| Formula | Space group | Method | Distance to the next valence band [eV] |
|---|---|---|---|
| Sc₂Te₂S₂O₁₃ | P1̄ | r2SCAN | 0.03 |
| PbAl2O4 | Ama2 | r2SCAN | 0.07 |
| LiClO₄·H₂O | C2/c | r2SCAN | 0.00 |
| SrPtBr6 | C2/c | r²SCAN+rVV10 | 0.03 |
| Pa2O2Se2S | R-3m | r²SCAN+rVV10 | 0.00 |
| Sr(HF2)2 | Fddd | r2SCAN | 0.00 |
| lithium thallium protactinium sulfide LiTl₂PaS₄ | P2/m | r²SCAN+rVV10 | 0.54 |
| intermetallic ScTaPd₂Sn₂ | Pmn2₁ | r2SCAN | 0.00 |